Computed values

Formula  Case  Theory  Remark  Desorption energy of the etch product [eV]
ScF₃(100) (6-fold coordinated site)  reaction Sc(NMe2)3* → Sc vacancy + Sc(NMe2)3(g) at a top Sc atom (originally bonded to 6 F), lateral cell area of 1.62 nm²  ωB97M-V//r²SCAN+rVV10  not checked against measurements; a state may be metastable; includes a rearrangement of the surface; the vacancy's form may be peculiar to r2SCAN+rVV10  4.08
(1̄11) face of β-ZrF₄  reaction Zr(OCH3)4* → Zr vacancy + Zr(OCH3)4(g) at a top Zr atom (originally bonded to 6 F), lateral cell area of 1.80 nm²  RPBE//r²SCAN+rVV10  not checked against measurements; a state may be metastable  -0.02
LaF3(0001)  reaction La(NH2)* + 2 F* → La vacancy + LaF2(NH2)(g) at a top La atom (originally bonded to 9 F), 1.33 nm² cell  RPBE//r²SCAN+rVV10  not checked against measurements  2.96
α-AlF₃ (011̄2) surface with one additional AlF₃ unit on it  reaction Al(NH2)2* + F* → AlF(NH2)2(g) at the added Al atom (originally bonded to 5 F), lateral cell area of 1.92 nm²  r²SCAN+rVV10  not checked against measurements  4.57
amorphous SiO₂ with 1.4 free OH per nm²  reaction Si(HCOO)4* + 4 H* (on O) → Si vacancy holding 4 H + Si(HCOO)4(g) at a top Si atom (originally bonded to 4 O), lateral cell area of 1.45 nm²  rev-vdW-DF2//r²SCAN+rVV10  not checked against measurements; a state may be metastable; another Si also takes a fifth neighbour, which the equation doesn't show; one patch of a glass that a learned potential made; the site is in a strained three-membered ring; the surface is metastable, as it has a lower form  1.85
bare (010) face of beta-phase Ga₂O₃  reaction GaCl3(N2H4)* + 3 H* (on O) → Ga vacancy holding 3 H + GaCl3(N2H4)(g) at a top Ga atom (originally bonded to 3 O), lateral cell area of 1.37 nm²  rev-vdW-DF2//r²SCAN+rVV10  not checked against measurements; a state may be metastable; the surface is metastable, as it has a lower form  3.30
amorphous-state GaF₃  reaction Ga(HCOO)* + 2 F* → Ga vacancy + GaF2(HCOO)(g) at a top Ga atom (originally bonded to 5 F), lateral cell area of 1.39 nm²  rev-vdW-DF2//r²SCAN+rVV10  not checked against measurements; one site of one small amorphous model  2.38
CoCl₂(101̄4) surface  reaction Co(dmae)2* → Co vacancy + Co(dmae)2(g) (dmae = 2-dimethylaminoethoxide) at a top Co atom (originally bonded to 5 Cl), lateral cell area of 1.49 nm²  RPBE//r²SCAN+rVV10  not checked against measurements  0.26
fluorinated rutile SnO2(110), with 9.3 F per nm²  reaction Sn(CO)* + 4 F* → Sn vacancy + SnF4(CO)(g) at a top Sn atom (originally bonded to 5 O and 1 F), 1.29 nm² cell  r²SCAN+rVV10  not checked against measurements; a state may be metastable; sensitive to the slab's thickness  4.41
SnF4(001)  reaction Sn(C2H5)* + 3 F* → Sn vacancy + SnF3(C2H5)(g) at a top Sn atom (originally bonded to 6 F), 1.65 nm² cell  ωB97M-V//r²SCAN+rVV10  not checked against measurements  4.61
NiCl₂(101̄4) surface  reaction Ni(acnac)* + Cl* → Ni vacancy + NiCl(acnac)(g) (acnac = 4-iminopent-2-en-2-olate) at a top Ni atom (originally bonded to 5 Cl), lateral cell area of 1.44 nm²  rev-vdW-DF2//r²SCAN+rVV10  not checked against measurements; another spin state is close in energy  2.45
MnCl2(10-14)  reaction Mn(NMe2)* + Cl* → Mn vacancy + MnCl(NMe2)(g) at a top Mn atom (originally bonded to 5 Cl), 1.58 nm² cell  HSE06-D3(BJ)//r²SCAN+rVV10  not checked against measurements  3.32
BaF₂(111) surface  reaction Ba(C2H5)2* → Ba vacancy + Ba(C2H5)2(g) at a top Ba atom (originally bonded to 7 F), lateral cell area of 1.48 nm²  ωB97M-V//r²SCAN+rVV10  not checked against measurements  5.67
fluorinated α-Al₂O₃(0001), θ(F) = 10.2 nm⁻²  reaction Al(N2H4)2* + 3 F* → Al vacancy + AlF3(N2H4)2(g) at a top Al atom (originally bonded to 3 F and 3 O), reconstructed surface, 1.37 nm² cell  rev-vdW-DF2//r²SCAN+rVV10  not checked against measurements; a state may be metastable; the surface has many rebuilt forms, and lower ones may exist  5.32
fluorinated monoclinic HfO₂(1̄11) surface at a F coverage of 18.3 nm⁻²  reaction Hf(C2H5)3* + F* → Hf vacancy + HfF(C2H5)3(g) at a top Hf atom (originally bonded to 6 F; already out on the surface, 6.3 Å from its lattice site), reconstructed surface, 1.31 nm² cell  RPBE//r²SCAN+rVV10  not checked against measurements; the surface has many rebuilt forms, and lower ones may exist; the surface is metastable, as it has a lower form  0.36
anatase TiO₂(101) after fluorination to 10.3 F nm⁻²  reaction Ti(NMe2)4* → Ti vacancy + Ti(NMe2)4(g) at a top Ti atom (originally bonded to 4 O and 2 F), lateral cell area of 1.16 nm²  RPBE//r²SCAN+rVV10  not checked against measurements; a state may be metastable  -1.79